We ran DFT (r2SCAN) on an additional H atom in a-Ru50Ta50 (mean over cells, most stable site half filled in equilibrium with ideal H2 gas) (remark: this method missed its lab check on diffusion barriers; a learned potential made the glass) and found that its gas pressure at 25 °C as log₁₀(p/bar) is -3.0, its gas pressure at 100 °C as log₁₀(p/bar) is -1.0 and its gas pressure at 400 °C as log₁₀(p/bar) is 2.6.

When a Pd substitutional on Al in alpha-aluminium oxide (net spin 2 μB at charge -1 and 1 μB at charge -2) is calculated with hybrid DFT (HSE06) (remark: such values missed their lab check), the photoluminescence linewidth at 0 K for recombination of a conduction-band electron with the defect in charge state -1 is 0.67 eV and the emission FWHM at 0 K for hole capture in charge state -2 is 0.66 eV.

We ran DFT (r2SCAN) on an In atom (bonded to 5 O; 3.90 Å from the defect) at interstitial H (charge -1; as H on metal; nearest metals In at 1.9 Å, In at 2.0 Å, In at 2.9 Å, In at 3.1 Å and In at 3.1 Å) in amorphous-phase In2O3 (remark: such values missed their lab check, which had only other elements; a learned potential made the glass; usually not the lowest form at this charge; the sign means little, as η is near 1) and found that its nuclear quadrupole interaction constant C_Q(¹¹⁵In) is -123 MHz and its EFG tensor asymmetry is 0.98.

When gaseous TiCl3(OSiH3) (name: trichloro(siloxo)titanium) is calculated with ωB97X-D3(BJ), the zero-point energy correction is 0.935 eV.

When a C substitutional on Si in dihafnium silicide (Hf2Si) (I4/mcm, No. 140) is calculated with LAK + defect scattering theory (remark: not checked against measurements), the Tr(Δρ_0)/(3c) (c → 0) is 7.07 μΩ cm per at.%.

When the combined attack of HF and H3O⁺ on a SiF3-OSiF3 cluster representing SiO2 with Si–O bond rupture in aqueous medium (3 further explicit waters, etchant at 1 mol/L, its parts already together, associative path) is calculated with ωB97M-V/SMD//B3LYP-D4 (remark: this method missed its lab check; the change with temperature is unreliable; rough, as its top isn't a saddle), the largest free energy barrier at 80 °C measured from the reactants or any preceding minimum is 42.4 kJ/mol and the log10 of the reaction rate per bond in 1/s from the Eyring equation at 80 °C with the preassociated etchant complex at 1 M is 6.6.

We ran harmonic transition-state theory on RPBE//rev-vdW-DF2 on the reaction MoOCl4* + SiH3* → MoOCl3* + SiH3Cl* on Si-terminated tetragonal MoSi2(112) (remark: the surface itself rearranges; the path may rise further; only an estimate, as no saddle converged) and found that its log10 of the forward rate constant in s⁻¹ at 200 °C, per site at unit coverages is 4.2, its log10 of the forward rate constant in s⁻¹ at 300 °C, per site at unit coverages is 5.5 and its log10 of the forward rate constant in s⁻¹ at 400 °C, per site at unit coverages is 6.3.

We ran HSE06 on r2SCAN geometries on SiGe (F-43m) with Al on 3.7% of the Ge sites (8.7×10²⁰ cm⁻³) (ordered alloy, periodic array of neutral dopants, at the undoped r2SCAN lattice, no spin-orbit coupling) (remark: not checked against measurements) and found that its rms hole–defect scattering matrix element of the dopant multiplied by supercell volume Ω, for q = 0.65 Å⁻¹ at 0.43 eV from the valence band maximum is 42 eV Å³.

We ran r2SCAN on r2SCAN+rVV10 geometries on a surface Mo atom (bonded to 10 Mo, and to Ga of the adsorbate; 0.1 Å above the adsorbate-free surface's top heavy atom; one of 3 alike) beside reacted GaCl3 (split into Ga (on Mo) and 3 × Cl (on Mo)) on bare Mo(110) surface (coverage 0.89 per nm²) (remark: other products may be lower) and found that its Bader charge on Mo in the ground state is 0.04 e, its Bader atomic charge q(Mo) in the core-hole final state, hole charge counted is -0.40 e and its range (max − min) of Mo 3d5/2 shifts over like atoms in the initial-state approximation is 0.26 eV.

When the gas-phase dissociative electron attachment e⁻ + GeCl2(OEt) → GeCl2⁻ + OEt is calculated with ωB97M-V//ωB97X-D3(BJ) (remark: not checked against measurements; a structure keeps a stray imaginary mode), the 0 K thermochemical threshold energy is 0.17 eV.

When an isolated neutral Mn–La atom pair (lowest electronic state found, head-on collision, by centre-of-mass energy) is calculated with scalar-relativistic Hartree-Fock (remark: not checked against measurements), the r_min at 10 eV is 1.752 Å, the r_min at 30 eV is 1.397 Å, the r_min at 100 eV is 1.093 Å, the r_min at 300 eV is 0.859 Å, the r_min at 1000 eV is 0.621 Å and the r_min at 3000 eV is 0.4462 Å.

When CH2CC adsorbed on Al-terminated RuAl(100) is calculated with RPBE//rev-vdW-DF2 (remark: the same calculation in rev-vdW-DF2 missed its lab check), the ΔE_f [CH4(g)/H2(g) reference] is 5.03 eV.